Simulation summary

* Y₂AlTe (Cmcm): r²SCAN+rVV10 Im ε_inter at ħω = 3 eV 6.2, Im ε_inter at ħω = 5 eV 8.6
* Rh3Pd2Ga3 (Immm): r²SCAN 4d-projected electron count per Rh site in the occupied bands 8.4, DOS-weighted average of E − E_F over occupied Rh 4d states -2.50 eV, 4d-projected electron count per Pd site in the occupied bands 9.3, DOS-weighted average of E − E_F over occupied Pd 4d states -2.92 eV, 4s-projected electron count per Ga site in the occupied bands 1.0, DOS-weighted average of E − E_F over occupied Ga 4s states -7.60 eV
* NbPd₄Au (C2/m): r²SCAN 450 nm reflectance 62 %, 550 nm reflectance 58 %, 633 nm reflectance 60 %, 650 nm reflectance 60 %
* Mg₃Ag₃Au₂ (Pmmm): r²SCAN 4d-projected electron count per Ag site in the occupied bands 9.9, DOS-weighted average of E − E_F over occupied Ag 4d states -5.15 eV, 5d-projected electron count per Au site in the occupied bands 9.8, DOS-weighted average of E − E_F over occupied Au 5d states -4.89 eV
* Li2CaSn (Fm-3m), 119Sn Mössbauer spectrum: r²SCAN δ(Sn) relative to CaSnO₃ or SnO₂ 1.63 mm/s, Sn quadrupole splitting 0.00 mm/s
* Ni₃CuAl₂ (Cmmm): r²SCAN density of states at the Fermi level 0.41 per eV per atom
* CaCr₆S₈ (R3̄): r²SCAN Ca 3d partial density of states at the Fermi level per eV per Ca atom 0.013, Cr 3d partial density of states at the Fermi level per eV per Cr atom 0.16, S 3p partial density of states at the Fermi level per eV per S atom 0.032
* NaPb₂MnF₁₁ (C2/m): HSE06 theoretical band gap 1.44 eV
* Ba₃Mg₃In₈ (Immm): r²SCAN bare Drude plasma energy 3.10 eV, smallest principal Drude plasma energy ħω_p 2.48 eV, lowest plasmon energy ħω_pl 10.63 eV, plasmonic figure of merit −ε′/ε″ at 633 nm 0.18, fraction of incident sunlight absorbed by an opaque specimen 37 %, daylight transmission at 10 nm thickness 18 %
* InTa₂F₁₁ (Ibam): r²SCAN r2SCAN band gap before spin-orbit correction 3.29 eV
* Ca₂Zn₆Ge₃ (P6̄2m): r²SCAN bare Drude plasma energy 3.09 eV, smallest principal Drude plasma energy ħω_p 2.19 eV, lowest plasmon energy ħω_pl 13.53 eV, interband absorption onset energy 0.37 eV, fraction of incident sunlight absorbed by an opaque specimen 49 %, daylight transmission at 10 nm thickness 17 %
* RhPt2Zn5 (I4/mmm): r²SCAN 11 component of the elastic stiffness tensor in Voigt notation 234 GPa, 12 component of the elastic stiffness tensor in Voigt notation 147 GPa, 13 component of the elastic stiffness tensor in Voigt notation 137 GPa, 33 component of the elastic stiffness tensor in Voigt notation 202 GPa, 44 component of the elastic stiffness tensor in Voigt notation 78.8 GPa, 66 component of the elastic stiffness tensor in Voigt notation 109 GPa
* BiCrSnO₆ (P4₂nm): r²SCAN+U density-of-states mass of conduction electrons 0.31 m0, 300 K effective density of conduction-band states N_C 4.4e+18 cm⁻³, gap to the next-higher conduction band in the same spin channel 0.46 eV, effective mass of holes 12 m0, density of states effective mass of holes 11 m0, valence band effective density of states N_v at 300 K 9.5e+20 cm⁻³
* CrTiO₄(SO₄) (P1): HSE06 theoretical smallest direct gap 3.09 eV, theoretical E_g^SOC 3.08 eV
* CsBeSbTe₃ (P2₁/m): r²SCAN+rVV10 V/N 36.1 A^3/atom
* CaGa₂SnO₆ (R3): r²SCAN shear modulus μ 70.8 GPa, E 186 GPa, Poisson's ratio (μ) 0.31, calculated density 5.86 g/cc, modulus of hydrostatic compression 161 GPa, A^U 0.69
* TlAgThSe₃ (Cmcm): r²SCAN+rVV10 formation energy from the elements -1.20 eV per atom
* LaPtGe (P6̄m2): r²SCAN ρλ product along the least favorable axis 20.2 ×10⁻¹⁶ Ω m²
* γ-Ni₃₁Si₁₂: r²SCAN real dielectric function ε_1(633 nm) -5.8, dielectric loss factor ε″ at 633 nm wavelength 17
* Mg5In6 (P-1): r²SCAN 450 nm reflectance 79 %, 550 nm reflectance 74 %, 633 nm reflectance 71 %, 650 nm reflectance 71 %
* Hf₄MnN₂ (Cmcm): r²SCAN maximum sphere-projected spin moment 2.45 μ_B
* MgNiIr (Imma): r²SCAN bulk modulus B 176 GPa
* LaSc2Ag2 (P4/mbm): r²SCAN formation energy from the elements -0.10 eV per atom
* C₈H₄CuN₂O₄ (Pnma): r²SCAN+rVV10 3d-projected electron count per Cu site in the occupied bands 9.3, mean energy of the filled copper 3d states measured from the valence band edge -2.58 eV, 2p-projected electron count per C site in the occupied bands 2.3, mean energy of the filled carbon 2p states measured from the valence band edge -6.41 eV, 2p-projected electron count per O site in the occupied bands 4.7, mean energy of the filled oxygen 2p states measured from the valence band edge -4.65 eV